DFT results

- Pd2AuCuSn4 intermetallic (P-3m1, No. 164): HSE06 (remark: doubtful: it includes the strain energy of another functional's geometry) formation energy -0.37 eV per atom
- Au2SnBi2 (P21/m): TM (remark: doubtful: it includes the strain energy of another functional's geometry) formation energy 0.00 eV per atom